Crystal & Method & Remark & Result \\
\hline
the reaction Al(N(CH3)2)2(Cp)* → Al(N(CH3)2)2* + (Cp)* on Al/Sc-terminated Al3Sc(111) & rev-vdW-DF2 & this method missed its lab check & energy barrier for the surface reaction from the adsorbed initial state 0.26 eV; transition-state energy relative to the gas-phase reactant -1.90 eV \\
cyclo[CH(O)CHCHCHCHCH](ad) → C$_6$H$_6$(ad) + O(ad) on iridium (211) & RPBE//rev-vdW-DF2 & - & energy barrier for the surface reaction from the adsorbed initial state 1.15 eV \\
reaction H2* → 2 H* on Si-terminated TiSi(210) (axes b < c < a) & RPBE//rev-vdW-DF2 & - & energy barrier for the surface reaction from the adsorbed initial state 0.71 eV; transition-state energy relative to the gas-phase reactant 0.54 eV \\
the reaction SiCH3* → CH3* + Si* on Ni/Si-terminated NiSi(111) & optB88-vdW//rev-vdW-DF2 & the same calculation in rev-vdW-DF2 missed its lab check & energy barrier for the surface reaction from the adsorbed initial state 1.29 eV \\
SiH$_3$* -> SiH$_2$* + H* on RhSi(011) with the MnP structure, Si-terminated, in the b < a < c setting & r2SCAN+rVV10//rev-vdW-DF2 & the same calculation in rev-vdW-DF2 missed its lab check & energy barrier for the surface reaction from the adsorbed initial state 0.19 eV \\
the reaction Al(N(CH3)2)2F* → Al(N(CH3)2)2* + F* on Al/Co-terminated CoAl(110) & RPBE//rev-vdW-DF2 & the top lies below the separated reactants or products & energy barrier for the surface reaction from the adsorbed initial state 0.84 eV; transition-state energy relative to the gas-phase reactant -0.23 eV \\
the reaction CH3C(CH2)(CH3)N* → CH3C(CH2)CH3* + N* on Mo/Si-terminated tetragonal MoSi2(110) & rev-vdW-DF2 & this method missed its lab check & energy barrier for the surface reaction from the adsorbed initial state 0.54 eV \\
CH$_2$NH$_2$* dissociation to CHNH$_2$* + H* on the TiN(100) surface exposing both N and Ti & RPBE//rev-vdW-DF2 & - & energy barrier for the surface reaction from the adsorbed initial state 1.60 eV \\
elementary step CHNH$_2$* + * → NH$_2$* + CH* on Mo(111) & r2SCAN+rVV10//rev-vdW-DF2 & the same calculation in rev-vdW-DF2 missed its lab check & energy barrier for the surface reaction from the adsorbed initial state 0.46 eV \\
splitting of Al(CH$_2$CHCH$_2$)(CH$_3$)* into Al(CH$_2$CHCH$_2$)* + CH$_3$* on the mixed aluminum/nickel-terminated NiAl(110) surface & optB88-vdW//rev-vdW-DF2 & the same calculation in rev-vdW-DF2 missed its lab check & energy barrier for the surface reaction from the adsorbed initial state 0.70 eV \\
elementary step Al(CH$_3$)Cl* + * → AlCl* + CH$_3$* on Cu(111) & optB88-vdW//rev-vdW-DF2 & the same calculation in rev-vdW-DF2 missed its lab check & energy barrier for the surface reaction from the adsorbed initial state 0.84 eV \\
the reaction AlCl3I* → AlCl2I* + Cl* on Al-terminated θ-CuAl2(001) & rev-vdW-DF2 & this method missed its lab check & energy barrier for the surface reaction from the adsorbed initial state 0.20 eV \\
surface step SiF(ads) → F(ads) + Si(ads) on NiSi$_2$(111) with Si termination & RPBE//rev-vdW-DF2 & - & energy barrier for the surface reaction from the adsorbed initial state 0.52 eV \\
the reaction W(N(CH3)2)* → W* + N(CH3)2* on W(110) & r2SCAN+rVV10//rev-vdW-DF2 & the same calculation in rev-vdW-DF2 missed its lab check & energy barrier for the surface reaction from the adsorbed initial state 0.63 eV \\
loss of one O atom from adsorbed WOF$_2$ to the surface, forming WF$_2$* and O*, on Si-terminated WSi$_2$(112) in the tetragonal phase & r2SCAN+rVV10//rev-vdW-DF2 & the same calculation in rev-vdW-DF2 missed its lab check & energy barrier for the surface reaction from the adsorbed initial state 1.05 eV; transition-state energy relative to the gas-phase reactant -2.83 eV \\
reaction TaH(Cp)* → Ta(Cp)* + H* on Si-terminated TaSi2(10-12) & r2SCAN+rVV10//rev-vdW-DF2 & the same calculation in rev-vdW-DF2 missed its lab check & energy barrier for the surface reaction from the adsorbed initial state 0.64 eV \\